First-principles data

Q: What does LAK give for TiTa2Mo (space group #216)?
A: The density of states within about 0.2 eV of the Fermi level is 1.475 states/eV per atom, the mean Fermi velocity is 4.414 10⁵ m/s and the energy relative to the Immm structure is 90.16 meV/atom.

Q: What does r2SCAN-L give for FePt6Pd (space group P4/mmm)?
A: The density of states within about 0.2 eV of the Fermi level is 1.015 states/eV per atom, the spin polarisation near the Fermi level is -8.16 % and the largest spin moment on one atom is 3.255 μB.

Task: estimate the HSE06 result for CuInSb (space group #107).
Answer: density of states within about 0.2 eV of the Fermi level 0.321 states/eV per atom

Q: What does r2SCAN give for Lu2FeO4 (space group #139) (cell parameters taken from La2FeO4)?
A: The density of states within about 0.2 eV of the Fermi level is 0.243 states/eV per atom, the spin polarisation near the Fermi level is -57.61 % and the largest spin moment on one atom is 3.367 μB.